Calculated properties

gas-phase ion-pair formation e⁻ + SeH(NEt2) → Se(NEt2)⁺ + H⁻ + e⁻ by r2SCAN-D4//ωB97X-D3(BJ) (remark: not checked against measurements) -> thermochemical threshold at 0 K 9.39 eV
Ni3Si (Pm-3m), Cl migration by the interstitial mechanism by RPBE + harmonic transition-state theory on rescaled r2SCAN geometries and vibrations (remark: not checked against measurements; the small cell strains the interstitial, raising its energy; the small cell strains the saddle, raising its energy; most of the impurity would be trapped at vacancies, so a measured diffusivity would be lower; reaching this path from the most stable site may cost more) -> base-10 logarithm of the diffusivity D (m²/s) at 100 °C -8.9, base-10 logarithm of the diffusivity D (m²/s) at 400 °C -8.3, base-10 logarithm of the diffusivity D (m²/s) at 800 °C -8.0, Arrhenius activation energy E$_{a}$ of diffusion at 400 °C 0.10 eV, log₁₀[D₀/(m² s⁻¹)] at 400 °C -7.5
InF$_{3}$ (01$\bar{1}$2), reaction In(OiPr)* + F* + iPrOH(g) → In(OiPr)2* + HF(g) at a top In atom (originally bonded to 6 F), 1.17 nm² slab cell by r2SCAN+rVV10 (remark: not checked against measurements; a state may be metastable) -> energy change on ligand uptake 0.26 eV
α-cristobalite SiO$_{2}$(101) slab with a surface Cl density of 4.9 atoms/nm², surface Si atom (bonded to 3 O, and to C of the adsorbate; 2.3 Å below the adsorbate-free surface's top heavy atom) beside reacted GaMe3 (split into C2H6ClGa (with Cl from the slab, with no bond to the surface) and CH3 (on Si)), surface concentration Γ = 0.61 nm⁻² by PBEsol ΔSCF on r2SCAN+rVV10 geometries (remark: its lab check passed, but had no case like this; other products may be lower) -> Si 2p3/2 binding energy (referenced to the vacuum level of the adsorbate-free surface, calibrated to one measured line) 107.96 eV, Si 2p3/2 CLS relative to the substrate component -0.81 eV
first transition state in the aqueous cleavage of the Si-O bond of Si(CH3)2(OH)-OSiH3 (a cluster model of a low-k organosilicate) by HO2⁻ (keeping its O-O bond), 3 further explicit waters, etchant at 1 mol/L, associative path; at this point: Si-O forms by ωB97M-V/SMD//B3LYP-D4 -> WBI of the Si–O bond to the leaving group 0.61, partial charge on the central Si from IAO population analysis 1.67 e, net atomic charge of the leaving O from IAO population analysis -1.03 e, forming-bond Si–O Wiberg index 0.21
outward hopping of N atoms at the NiAl(110) surface with Al/Ni termination, subsurface (up to 2.15 Å deep) → surface, most stable site of each, for the weakest-bound N at 10.0 atoms/nm² (7/cell), others still adsorbed by RPBE on rescaled rev-vdW-DF2 geometries (remark: not checked against measurements; the layer reconstructs the surface, and other reconstructions may be lower; not the effective barrier, as the route passes a lower minimum that would trap the atom) -> E$_{TS}$ − E$_{IS}$ without zero-point energy 0.94 eV
gaseous ZnEt(NEt2), name: (diethylamido)(ethyl)zinc by binary-encounter-Bethe (BEB) theory on G0W0 levels//ωB97X-D3(BJ) (remark: not checked against measurements) -> electron collisional ionisation rate coefficient in a Maxwellian plasma with kT_e = 2 eV 8.1e-16 m³/s, electron collisional ionisation rate coefficient in a Maxwellian plasma with kT_e = 3 eV 5.4e-15 m³/s, electron collisional ionisation rate coefficient in a Maxwellian plasma with kT_e = 5 eV 3.2e-14 m³/s, electron collisional ionisation rate coefficient in a Maxwellian plasma with kT_e = 10 eV 1.6e-13 m³/s
bare amorphous Al2O3, etch step Cl2(g) → Cl (on 1 Al) + Cl (on 1 O), with the surface's Al-O formed (Cl2 breaking its Cl-Cl bond), 1.11 nm² cell by rev-vdW-DF2//r2SCAN+rVV10 (remark: not checked against measurements; one patch of a glass that a learned potential made) -> energy of adsorption before reaction (negative = favourable) -0.66 eV, ΔE$_{rxn}$ from isolated reactants to product -0.19 eV
wurtzite beryllium monoxide (P6$_{3}$mc, #186), Sb hopping between interstitial positions, path: the lowest for long-range travel within one plane, charge -1 by r2SCAN (remark: a rival form or path lies close; not checked against measurements) -> lowest eigenvalue of the saddle-point elastic dipole tensor relative to the orientation-averaged ground state (positive for lattice expansion) -12.3 eV, intermediate principal value of the saddle-point elastic dipole tensor relative to the orientation-averaged ground state (positive = expansive) -4.8 eV, highest principal value of the activation elastic dipole tensor (saddle point minus orientation-averaged ground state, positive for expansion) 24.7 eV
gaseous WCl5(AsH3), name: (arsine)pentachlorotungsten by G0W0@ωB97X-D3(BJ)//ωB97X-D3(BJ) (remark: not checked against measurements) -> E$_{B}$ of occupied level 19 (numbered from the HOMO, degenerate levels grouped) 25.5 eV
the gas-phase insertion Al(CH3)2Cl + SiHCl → Al(SiHClCH3)(CH3)Cl by r2SCAN-D4//ωB97X-D3(BJ) -> heat of reaction ΔH at 298 K -203.8 kJ mol⁻¹
TaN(100) (cubic, clean, distorted), surface Ta atom (bonded to 5 N and H; 0.7 Å below the adsorbate-free surface's top heavy atom) beside intact adsorbed Sn(NMe2)4, surface concentration Γ = 0.65 nm⁻² by r2SCAN ΔSCF on r2SCAN+rVV10 geometries (remark: its lab check passed, but had no case like this; the thin slab distorts; the surface is metastable, as it has a lower form; the slab is probably too thin, so it may be 0.4 eV off; at best metastable, as a reacted form is lower) -> Ta 4f7/2 CLS relative to the substrate component -0.23 eV, ΔBE_initial(Ta 4f7/2) vs. substrate peak -0.36 eV, final-state (screening) contribution to the Ta 4f7/2 binding energy shift from the substrate line 0.13 eV
a-Ga-Zn-O (cation ratio Ga:Zn = 2:1), Ga atom (bonded to 5 O; 3.13 Å from the defect) at interstitial H (charge -1; as H on metal; nearest metals Ga at 1.6 Å, Zn at 2.1 Å, Ga at 2.3 Å, Ga at 2.9 Å and Ga at 3.1 Å) by r2SCAN (remark: not checked against measurements; a learned potential made the glass; usually not the lowest form at this charge; includes a lasting rearrangement of the glass; without the cell's charged background, about 0.2 eV higher per unit of positive charge; with the core hole its sign may differ) -> initial-state Ga 1s core-level shift (CLS) from the mean Ga binding energy in the defect-free film -0.30 eV, Ga 1s binding energy shift in the initial-state approximation, relative to the same atom without the defect -0.19 eV
gas-phase protolysis Mo((CH3)3CN)2Cl2 + N2H4 → Mo((CH3)3CN)2(NH2NH)Cl + HCl by ωB97X-D3(BJ) -> R_Mo–Cl (reacting bond in reactant 1) 2.29 angstrom, MBO of the reacting Mo–Cl bond in reactant 1 0.93, Hirshfeld partial charge on the Mo atom of the first reactant 0.70 e, H–N interatomic distance for the bond undergoing reaction in the second reactant 1.02 angstrom, Mayer bond order (MBO) of the reactive H–N bond in the second reactant 0.99
3C-carborundum, substitutional Au on the Si site (Au$_{Si}$), 3C host, spin-1/2 center in the +2 charge state, symmetry close to C_3v by PBEsol on HSE06 geometries -> combined contribution of all gold atoms to the net spin magnetisation 0.17 electrons, combined contribution of all carbon atoms to the net spin magnetisation 0.72 electrons, combined contribution of all silicon atoms to the net spin magnetisation 0.11 electrons
amorphous In-Ga-Zn oxide (In:Ga:Zn = 1:3:6), Zn atom (with a share of the trapped electrons; neighbours O at 1.90, 1.99 and 2.07 Å; nearest metal Ga at 2.38 Å; 4.61 Å from the defect) at an O vacancy holding one H (charge -1; as H on metal; the missing O was bonded to 2 Ga and 1 Zn; nearest metals Ga at 1.7 Å, Zn at 1.9 Å, Ga at 2.5 Å, Zn at 3.2 Å and Ga at 3.3 Å) by r2SCAN ΔSCF (remark: not checked against measurements; a learned potential made the glass; it may ionize in a larger cell; metals trap two of the electrons, and in HSE06 such forms are almost never as stable as charge +1; without the cell's charged background, about 0.2 eV higher per unit of positive charge) -> Zn 2p chemical shift in binding energy, referenced to the average of all Zn sites in the defect-free film -0.63 eV
Pb2ZrTiO6 (R3m), Cd on Pb's site, on the 3a site with 9 O neighbours at a mean 2.77 Å by DD-RSH-CAM (remark: this charge state isn't settled) -> Cd–O nearest-neighbour bond length for charge +4 2.28 angstrom, cadmium displacement from the lattice site in the +4 charge state 0.50 angstrom, Cd–O nearest-neighbour bond length for charge +3 2.27 angstrom, cadmium displacement from the lattice site in the +3 charge state 0.57 angstrom, Cd–O nearest-neighbour bond length for charge +2 2.27 angstrom, cadmium displacement from the lattice site in the +2 charge state 0.43 angstrom
rhombohedral LaAlO3 (R-3c), interstitial C, in the lowest form on its migration path by r2SCAN (remark: rough, as the host's stress is far from linear; a rival form or path lies close; not checked against measurements) -> relaxation volume in charge state -2 with the Fermi level at the valence band maximum 19.0 Å3, relaxation volume ΔV$_{rel}$ of the -2 charge state, Fermi energy at the conduction band edge 20.9 Å3
free-standing ZrO$_{2}$ slab (parent phase: polar orthorhombic Pca21, orientation: (010), cation layers: 6), bulk P along [001], HF surface density of 1 per 27 Å² on each of the two faces by r2SCAN on r2SCAN+rVV10 geometries (remark: not checked against measurements; the bare film is only metastable) -> ΔE$_{ads}$ per HF vs. the bare slab (exothermic if negative) -2.316 eV
IrSi (iridium monosilicide) (Pnma, #62), interstitial Cl (Cl$_{i}$), competing low-energy geometry with off-lattice host Si, Cl coordination: 2 Si + 3 Ir, d(Cl–nearest ideal Si site) = 0.74 Å by r2SCAN -> q$_{Bader}$(Cl) -0.62 e, QTAIM atomic basin volume of Cl 14.6 Å3
baddeleyite-type hafnium(IV) oxide, vacancy-W pair (V$_{O}$–W$_{Hf}$), on O bonded to 3 Hf at 2.08 Å on average, magnetization 1 μB per cell at charge +3 and 2 μB per cell at charge +2 by HISS (remark: the spin is unsure; the pair isn't bound at some charges; such barriers missed their lab check, and real ones can be far lower) -> Marcus activation energy for electron capture by the defect in charge state +3 0.97 eV
beta-Si$_{3}$N$_{4}$ (0001) surface, 6.0 NH$_{2}$/nm² + 6.0 NH/nm², reaction N-SiH2Cl* + H → N-SiH2* + HCl (ligand's removal by a hydrogen atom; following N-H* + SiH2Cl2 → N-SiH2Cl* + HCl; the grafted Si is bonded to one NH of the surface), in-plane supercell area 1.50 nm² by transition-state theory on RPBE//r2SCAN+rVV10 (remark: not checked against measurements; a lower path may exist) -> log10(rate/s⁻¹) per free site from the gas at 1 Torr, 100 °C -1.9, log10(rate/s⁻¹) per free site from the gas at 1 Torr, 200 °C -0.4, log10(rate/s⁻¹) per free site from the gas at 1 Torr, 300 °C 0.7, log10(rate/s⁻¹) per free site from the gas at 1 Torr, 400 °C 1.4
adsorbed Co monomer on a pseudomorphic Ir double layer on Rh(111) by PBEsol (remark: not checked against measurements; the added element's arrangement is assumed) -> activation energy for adatom hopping along the easiest direction 0.263 eV
reaction of the F⁻ anion with In(OH)F(H$_{2}$O)–NHIn(OH)$_{2}$(H$_{2}$O) (model compound for InN) that cleaves the In–N linkage in water, microsolvated by 3 extra waters, 1 mol/L etchant, metal binds the entering ligand first by ωB97M-V/SMD//B3LYP-D4 (remark: this method missed its lab check; includes the metal's uptake of water; the metal may hold too few waters; forms with a further bridge, which can be much lower, were left out) -> electronic complexation energy (reactant complex minus separated reactants) -121.0 kJ mol⁻¹, first transition-state electronic energy relative to the reactant asymptote (In–F formation, In–O scission) -94.8 kJ mol⁻¹
F–Si(111) (one Si–F bond per top-layer atom), C atom (bonded to H, N and C; one of 2 alike) of intact adsorbed pyridine, surface concentration Γ = 0.87 nm⁻² by HSE06 ΔSCF on r2SCAN+rVV10 geometries (remark: an idealized termination; less sure, as electrons probably drifted into a level that the hole pulls down) -> C 1s binding energy (referenced to the vacuum level of the adsorbate-free surface, calibrated to one measured line) 292.64 eV
one hydrogen atom incorporated on the aluminum sublattice of RhAl at 2.2 Å below the Al/Rh-terminated (110) face, H at the side of the vacancy, vacancy formation included by rev-vdW-DF2 -> perpendicular height of hydrogen measured from the outermost atoms of the clean surface -1.18 angstrom, Δr(H) relative to the lattice site 1.00 angstrom, distance from the hydrogen atom to its nearest rhodium neighbor 1.73 angstrom, partial charge on H from Bader analysis -0.09 e, maximum displacement of the host atoms 0.09 angstrom
a single N adatom on Ta(100) by r2SCAN+rVV10 -> d$_{min}$(adatom–Ta) at the saddle point of the lowest-energy hopping path 1.97 angstrom, z$_{TS}$ − z$_{top}$(clean) for the lowest-barrier hop 0.43 angstrom, Bader charge at the transition state of the lowest-barrier hop -1.57 e, size of the adatom's Hirshfeld spin moment at the activated state of the easiest hop 0.00 μB
MoCl$_{5}$* → MoCl$_{4}$* + Cl* on Mo(321) already carrying 10.8 × 10¹⁴ H adatoms/cm², slab cell with a surface area of 1.11 nm² by harmonic transition-state theory on r2SCAN+rVV10//rev-vdW-DF2 (remark: the same calculation in rev-vdW-DF2 missed its lab check on clean surfaces' barriers; the saddle has no imaginary mode on a rigid slab; the layer rearranges into a higher form than its reference, and a lower one may exist; any barrier to entering the layer is left out; may be too fast, as any rise to the separated fragments isn't counted; further bonds break past the saddle) -> log10 γ (reaction probability per gas-phase collision with the surface, no blocking by the layer, 300 °C) 0.0
TiN(111) with a full NH adlayer extending the nitrogen sublattice, surface N atom (bonded to H and 3 Ti, and to Ti of the adsorbate; level with the adsorbate-free surface's top heavy atom; one of 2 alike) beside the adsorbed product of the step N-Ti(NEtMe)3* + NH3 → N-Ti(NH2)(NEtMe)2* + HNEtMe (earlier: Ti(NEtMe)4 binds at N-H and loses NEtMe as HNEtMe), surface concentration Γ = 1.08 nm⁻² by r2SCAN+rVV10 (remark: an idealized termination; the product may have lower forms) -> length of the N–H bond 1.02 angstrom, shortest N-Ti bond distance 2.03 angstrom, maximum N–Ti bond length 2.10 angstrom, distance from surface N to the bonded Ti atom of the adsorbate 2.44 angstrom
N vacancy near the Si$_{3}$N$_{4}$-on-Si(001) interface after F addition to the defect, z = 0.3 Å into amorphous Si$_{3}$N$_{4}$, with z = 0 at interface 1 by HISS (remark: one site in one model; the defect moves or rebonds away from this site; includes a wider rearrangement of the stack; its depth differs with its charge; not checked against measurements) -> E$_{b}$ vs. free F atom (E$_{F}$ = E$_{C}$ of Si, positive if bound) 6.15 eV
the second transition state in the aqueous cleavage of the Ge-N bond of GeF3-NH2 (a cluster model of the oxidised surface of a nitride of Ge) by HF with H3O⁺, 3 further explicit waters, etchant at 1 mol/L, its parts already together, associative path; at this point: H transfer by ωB97M-V/SMD//B3LYP-D4 -> WBI of the Ge–N bond to the leaving group 0.73, partial charge on the central Ge from IAO population analysis 1.90 e, net atomic charge of the leaving N from IAO population analysis -0.87 e
ligand-exchange equilibrium [Hf(OH)$_{2}$(H$_{2}$O)$_{6}$]²⁺ + C$_{7}$H$_{6}$O$_{3}$ ⇌ [Hf(C$_{7}$H$_{4}$O$_{3}$)(H$_{2}$O)$_{6}$]²⁺ + 2 H$_{2}$O in water, ligand, in any protonation state: salicylate by ωB97M-V/SMD//B3LYP-D4 with 12 explicit outer waters (remark: not checked against measurements, and ωB97M-V/SMD's mean absolute error on binding constants is 2.5 log units) -> log K$_{eq}$ at 25 °C 10.2, ΔG°_rxn(25 °C) -58.0 kJ mol⁻¹